First-principles data

Task: estimate the hybrid DFT (HSE06) result for a Si dangling bond (Si₂O back-bonds) near the interface of SiO2 with Si0.75Ge0.25(001) strained to the Si lattice (0.7 Å into the Si0.75Ge0.25 from interface 2, total charge -1, reaction: Si-H + H in a bond of the channel → bare Si + H2) (remark: one path at one site in one model; the bonds that change differ from those named; this method missed its lab check).
Answer: energy barrier from the initial state to the transition state 1.05 eV

Q: What does DFT (r2SCAN) give for interstitial H next to interstitial O in beta-Si3N4 [P63/m] (charge +1, C1 symmetry, atom: the defect's O, with 1 H and 1 N as neighbours)?
A: The Einstein wavenumber ν̃_E in the stiffest direction with the remaining atoms held fixed is 946 cm^-1, the Einstein-oscillator wavenumber ν̃_E for one atom vibrating along its second-stiffest axis in an otherwise rigid lattice is 664 cm^-1 and the lowest principal Einstein frequency of the atom with the rest of the lattice held fixed is 359 cm^-1.

Task: estimate the PBEsol ΔSCF on r²SCAN+rVV10 geometries result for a C atom (bonded to 3 H and C; one of 4 alike) of intact adsorbed Hf(NEtMe)4 on bare (-111) surface of monoclinic HfO2 (surface coverage 0.76 nm⁻²) (remark: not checked against measurements).
Answer: C 1s CLS (ref.: C bonded to 3 H and 1 C in gaseous Hf(NMeEt)4) -0.17 eV

Task: estimate the DFT (PBEsol) result for anion-doped polar o-HfO2 with 3.12% of the anion sites occupied by N and 1.56% of the O sites vacant as charge compensation (Hf32O61N2 cell, single-domain (111) film at 0% equibiaxial strain, index 1 for the long axis and 3 for the direction of polarization with respect to fluorite) (remark: not checked against measurements).
Answer: e33 -1.08 C/m2, e31 -1.38 C/m2, e32 -1.26 C/m2, e15 -0.19 C/m2 and e24 0.64 C/m2

Q: What does RPBE + Boltzmann transport with electron-phonon scattering give for PtCu3 [Pm-3m] (remark: the same calculation in r2SCAN missed its lab check)?
A: The phonon-limited electrical resistivity at 295 K is 3.57 μΩ-cm and the electron mean free path λ at 295 K, from the ρλ product and the phonon-limited resistivity is 25.7 nm.

Q: What does ωB97X-D3(BJ) give for gaseous ReMe⁻ (sextet, anion of: methylrhenium)?
A: The zero-point energy EZP is 0.899 eV, the lowest vibrational frequency in the harmonic approximation is 423 cm^-1 and the harmonic wavenumber of the highest-frequency mode is 3045 cm^-1.

Task: estimate the r²SCAN+rVV10 result for the reaction O-H* + SiH(NMe2)3 → O-SiH(NMe2)2* + HNMe2 (first ligand exchange) on hydroxylated bixbyite In2O3(111), with 3.4 bridging OH per nm² (1.78 nm² cell).
Answer: d(Si-O) of the new bond, product 1.57 Å

Q: What does DFT (r2SCAN) give for the self-trapped-hole peroxide state (q = +2) in a-In-Ga-Zn-O with In:Ga:Zn = 3:1:1 (on atoms within a few Å of an O site at the top of the valence band, originally bonded to Zn at 1.93 Å, In at 2.15 Å, In at 2.22 Å, In at 2.26 Å, Fermi level at the conduction band minimum, against the perfect film) (remark: a learned potential made the glass; not checked against measurements, and a related check on crystals missed; one site in one model; the holes would rather be in the valence band)?
A: The defect formation energy, q = +2 is 2.53 eV.

Task: estimate the rev-vdW-DF2 result for the Al(CH3) adlayer on the Al-terminated Al3Ti(110) surface (1.4 nm² surface supercell).
Answer: work function at an adsorbate density of 5.7 nm⁻² 4.36 eV, layer-averaged Bader charge of the adsorbates at a surface density of 5.7 nm⁻² 0.02 e, work function at an adsorbate density of 8.6 nm⁻² 4.67 eV, layer-averaged Bader charge of the adsorbates at a surface density of 8.6 nm⁻² 0.02 e, work function at an adsorbate density of 10.0 nm⁻² 4.14 eV and layer-averaged Bader charge of the adsorbates at a surface density of 10.0 nm⁻² -0.03 e

Task: estimate the transition-state theory on HSE06-D3(BJ)//r²SCAN+rVV10 (no better than guessing on published processes) result for the initial uptake of (tert-butyl)phosphine with no inhibitor on Si(110), with one H on each top Si atom versus amorphous SiO2 with 4.1 OH per nm² (p_precursor = 10 Pa) (remark: r2SCAN+rVV10 missed its lab check on sticking probabilities; first steps on ideal surfaces, not a film's selectivity; one patch of a glass that a learned potential made; the limits are for a further step that takes 1 s or no time; the slab has a lower form; this approach missed its lab check on selectivity; uptake on SiO2 may be too low).
Answer: lower limit of log10 of the uptake rate on H-terminated Si(110) over that on SiO2 (400 °C) 2.6, lower limit of log10 of the uptake rate on H-terminated Si(110) over that on SiO2 (500 °C) 2.5, lower limit of log10 of the uptake rate on H-terminated Si(110) over that on SiO2 (600 °C) 2.4, upper limit of log10 of the uptake rate on H-terminated Si(110) over that on SiO2 (400 °C) 7.5, upper limit of log10 of the uptake rate on H-terminated Si(110) over that on SiO2 (500 °C) 6.7 and upper limit of log10 of the uptake rate on H-terminated Si(110) over that on SiO2 (600 °C) 6.1

Task: estimate the HISS + one-dimensional multiphonon theory with HSE06 coupling result for an arsenic-on-silicon substitution (As_Si) in alpha-quartz SiO2 (spin magnetic moments of 0 and 1 μB in charge states +1 and 0, respectively) (remark: one charge is never the lowest (negative U); such values missed their lab check badly, and real capture can be far faster).
Answer: direct multiphonon hole capture cross-section at 300 K, charge state 0 8.3e-23 cm²

Task: estimate the RPBE-D3//r²SCAN+rVV10 result for BCl3 adsorbed on bare α-Al2O3(0001) (coverage 0.73 per nm², reacted: split into BCl2 (on Al and O) and Cl (on Al), 1 B-Cl bond opened) (remark: not checked against measurements; other products may be lower).
Answer: reactive chemisorption energy, gas-phase reference (negative = exothermic) -2.74 eV

Q: What does optB88-vdW//rev-vdW-DF2 give for the reaction AlCl3* → AlCl2* + Cl* on Al/Ni-terminated NiAl(110) precovered with 7.5 Cl per nm² (0.94 nm² cell) (remark: the same calculation in rev-vdW-DF2 missed its lab check on clean surfaces' barriers; the layer rearranges into a higher form than its reference, and a lower one may exist; an adsorbed state may be short-lived; the barrier may be too high, as the path starts above the reactants' lowest state; the saddle has no imaginary mode on a rigid slab)?
A: The energy barrier for the surface reaction from the adsorbed initial state is 0.90 eV.

Q: What does ωB97M-V/SMD//B3LYP-D4 give for the aqueous cleavage of the In-O bond of [In(OH)3-OSi(OH)3]⁻ (a cluster model of a silicate of In) by H2O2 (keeping its O-O bond) (pathway with the entering group first bound to the metal, at 1 M etchant with 3 more explicit waters) (remark: this method missed its lab check; the metal has fewer neighbors than in many solids, so may react far more easily than its film; the metal may hold too few waters; ωB97M-V's barriers on metals are below measured ones; forms with a further bridge, which can be much lower, were left out)?
A: The effective activation Gibbs energy at 25 °C (maximum rise above the lowest preceding minimum, reactants included) is 38.5 kJ mol⁻¹ and the log10 of the Eyring rate constant per bond (s⁻¹) at 25 °C and 1 M etchant is 6.0.

Q: What does DFT (r2SCAN) give for Ti at the coincidence interface between Cu(111) and bcc Ta(110) (substituting on the most compressed Cu site, one solute atom per 0.78 nm², matched at 14:10 surface cells, rotated by 10.2°, Ta strained by 3.1% and -2.7%) (remark: not checked against measurements; an idealized interface, with no sites tried inside the Ta)?
A: The E_seg relative to a substitutional site in bulk Cu (negative if bound) is -0.05 eV.

Q: What does DFT (r2SCAN) give for a scandium-on-aluminum substitution (Sc_Al) in w-AlN (in the q = 0 charge state)?
A: The average Bader charge of 3 N atoms 2.0 Å from the defect center is -2.25 e, the Bader charge on a single N atom at 2.1 Å from the defect centre is -2.26 e, the Bader charge on a single N atom at 3.0 Å from the defect centre is -2.40 e, the average Bader charge of 6 Al atoms 3.1 Å from the defect center is 2.40 e, the average Bader charge of 4 Al atoms 3.2 Å from the defect center is 2.40 e and the average Bader charge of 2 N atoms 3.6 Å from the defect center is -2.40 e.

Q: What does vdW-DF2 give for OH adsorbed on bare RuAl(110) (coverage 1.00 per nm², intact) (remark: the same calculation in r2SCAN+rVV10 missed its lab check)?
A: The E_ads (negative for stable adsorption) is -3.53 eV.

Task: estimate the r²SCAN+rVV10 result for AlMe3 adsorbed on a free monolayer of MoS2 (coverage 0.72 per nm², intact) (remark: not checked against measurements; counts from the monomer, though the vapour can be largely dimers).
Answer: E_ads (negative for stable adsorption) -0.54 eV

Q: What does scalar-relativistic r²SCAN give for a two-atom system of uncharged Zr and Os in free space (lowest-energy electronic state found)?
A: The highest occupied one-electron energy level at an internuclear separation of 1.4 Å is -3.51 eV, the highest occupied one-electron energy level at an internuclear separation of 1.5 Å is -3.67 eV, the highest occupied one-electron energy level at an internuclear separation of 1.6 Å is -3.89 eV, the highest occupied one-electron energy level at an internuclear separation of 1.8 Å is -4.39 eV and the highest occupied one-electron energy level at an internuclear separation of 2 Å is -4.01 eV.

Task: estimate the DFT (r2SCAN) result for an O atom (bonded to 3 In; 3.05 Å from the defect) at an O vacancy (charge +2; the missing O was bonded to 3 In; nearest metals In at 2.2 Å, In at 2.3 Å, In at 2.6 Å, Ga at 3.3 Å and Zn at 3.7 Å) in a-InGaZnO4 at a low density of 4.75 g/cm³ (remark: not checked against measurements; a learned potential made the glass; includes a lasting rearrangement of the glass; without the cell's charged background, about 0.2 eV higher per unit of positive charge; with the core hole its sign may differ).
Answer: O 1s binding energy shift in the initial-state approximation, relative to the O mean in the pristine film 0.02 eV and initial-state chemical shift of the O 1s XPS binding energy from the same atom's defect-free value 0.29 eV

Task: estimate the RPBE + a Boltzmann size-effect model result for β-LiAl [Fd-3m] (averaged over orientations, single crystal with fully diffuse surfaces) (remark: not checked against measurements; its bulk resistivity comes from a calculation that missed its lab check).
Answer: film resistivity ρ at t = 5 nm, T = 295 K 68.1 μΩ-cm, film resistivity ρ at t = 10 nm, T = 295 K 52.4 μΩ-cm, film resistivity ρ at t = 20 nm, T = 295 K 43.8 μΩ-cm and film resistivity ρ at t = 50 nm, T = 295 K 38.5 μΩ-cm

Q: What does DFT (PBEsol) give for nitrogen at an interstitial site (N_i) in zincite (ZnO) (at the energy minimum of the migration path) (remark: a rival form or path lies close; not checked against measurements)?
A: The relaxation volume ΔV_rel of the +1 charge state, Fermi energy at the valence band edge is 14.3 Å³ and the relaxation volume ΔV_rel of the +1 charge state, Fermi energy at the conduction band edge is 15.9 Å³.

Q: What does transition-state theory on rev-vdW-DF2//r²SCAN+rVV10 give for the etch step (*Ge)2GeCl2 + HCl(g) → (*Ge)GeCl3 + *GeH (HCl breaking the Ge-Ge back bond; once the site has reacted with 1 Cl2) on Si0.5Ge0.5(100)-(2×1), with one Cl on each dimer atom (at a site where one Ge atom starts bonded to Cl at 2.14, Cl at 2.25, Ge at 2.43, Ge at 2.53 Å, 1.22 nm² cell) (remark: r2SCAN+rVV10 missed its lab check on barriers; includes the strain of a crowded layer; one random arrangement of the alloy)?
A: The log10 of the pseudo-first-order rate constant in s⁻¹ per free site, from the gas at 1 Torr and 25 °C is -9.9, the log10 of the pseudo-first-order rate constant in s⁻¹ per free site, from the gas at 1 Torr and 250 °C is -4.2, the log10 of the pseudo-first-order rate constant in s⁻¹ per free site, from the gas at 1 Torr and 600 °C is -1.0, the log10 k (k in s⁻¹) at 25 °C, starting from the adsorbed state is -5.4, the log10 k (k in s⁻¹) at 250 °C, starting from the adsorbed state is 2.2 and the log10 k (k in s⁻¹) at 600 °C, starting from the adsorbed state is 6.2.

Task: estimate the HSE06 ΔSCF on r²SCAN+rVV10 geometries result for a surface Si atom (bonded to 3 Si, and to C of the adsorbate; 0.4 Å below the adsorbate-free surface's top heavy atom; one of 2 alike) beside intact adsorbed C2H2 on bare Si(100), with buckled dimers (p(2×2)) (coverage 0.85 per nm²).
Answer: Si 2p3/2 core ionization energy (relative to the vacuum level of the surface with no adsorbate, calibrated using one experimental peak) 104.17 eV and XPS chemical shift of Si 2p3/2 from the substrate component -0.12 eV

Task: estimate the r²SCAN + Landauer transport result for the fcc-Cu(111)/melt-quenched-TaN/fcc-Cu(111) stack with a barrier of about 10 Å (mean of 3 small samples, listed from the bottom up, close-packed rows parallel, the two leads aligned) (remark: this method missed its lab check on sharp joins of pure metals; a learned potential made the glass).
Answer: specific resistance (resistance × area) 3.51 fΩ m²

Q: What does ωB97M-V//ωB97X-D3(BJ) give for gaseous NCl (name: nitrogen monochloride) (remark: not checked against measurements; the ion is at best metastable)?
A: The AEA is 0.68 eV and the vertical detachment energy (VDE) of the anion is 0.86 eV.

Q: What does r²SCAN+rVV10//rev-vdW-DF2 give for NH2* on Ir(111) at an EtCp precoverage of 1.9 nm⁻² (1.61 nm² surface supercell) (remark: the same calculation in rev-vdW-DF2 missed its lab check on clean surfaces; the clean surface's cell may differ in width)?
A: The coverage-induced change in adsorption energy from the clean surface (positive if weaker) is 0.31 eV.

Q: What does HSE06 on r²SCAN geometries give for a Ga atom (neighbours O at 1.84, 1.86 and 1.86 Å; nearest metal Ga at 2.85 Å; 1.84 Å from the defect) with the most spin in its sphere at an O vacancy holding one H (charge 0; as H on metal; the missing O was bonded to 3 Ga; nearest metals Ga at 1.8 Å, Ga at 1.8 Å, Ga at 2.0 Å, Ga at 3.5 Å and Zn at 3.5 Å) in amorphous InGaZnO_x (In/Ga/Zn molar ratio 1/3/2) (remark: not checked against measurements; a learned potential made the glass; it may ionize in a larger cell; this method's Ga and In couplings were 30 to 70% too small in two measured radicals; the isotropic part lacks core polarization; this form is never the stable one in HSE06)?
A: The isotropic hyperfine coupling a_iso of gallium-69 is 1537 MHz, the smallest-magnitude principal component of the ⁶⁹Ga HFC tensor is 1480 MHz, the ⁶⁹Ga hyperfine tensor eigenvalue of second-largest magnitude is 1482 MHz and the largest-magnitude ⁶⁹Ga A-tensor principal component is 1650 MHz.

Task: estimate the harmonic transition-state theory on RPBE//rev-vdW-DF2 result for the reaction Ru(EtCp)(dmpd)* + H* → Ru(EtCp)* + Hdmpd* on Ru(0001) (Hdmpd: 2,4-dimethyl-1,3-pentadiene, dmpd: 2,4-dimethylpentadienyl) (remark: the path may rise further; only an estimate, as no saddle converged).
Answer: log10 of the reverse rate constant in s⁻¹ at 300 °C, per site at unit coverages -14.3

Task: estimate the ωB97M-V//ωB97X-D3(BJ) result for gaseous IrCl(NH2)⁻ (anion of: amidochloroiridium).
Answer: spin multiplicity of the ground state 3

Q: What does r²SCAN+SOC give for Bi2Ir2O7 pyrochlore (r2SCAN-optimized geometry)?
A: The ρλ at constant λ is 32.8 ×10⁻¹⁶ Ω m².

Task: estimate the PBEsol (partly with r²SCAN force constants) + T-matrix and Boltzmann transport result for a selenium-on-arsenic substitution (Se_As) in zinc-blende GaAs (q = +1, no scattering by free electrons or holes) (remark: the same calculation in r2SCAN missed its lab check on dopants that give free carriers; the defect's scattering is probably a little low).
Answer: κL at 300 K with 1 × 10¹⁷ defects/cm³ 35.9 W/m·K, κ_lat(300 K) at a defect concentration of 1×10¹⁸ cm⁻³ 35.9 W/m·K, lattice thermal conductivity (LTC) with 1 × 10^19 defects/cm^3 at T = 300 K 35.5 W/m·K, phonon thermal conductivity at 300 K and a defect density of 1 × 10²⁰ cm⁻³ 32.7 W/m·K and lattice part of the thermal conductivity at 300 K with 1 × 10²¹ defects per cm³ 21.8 W/m·K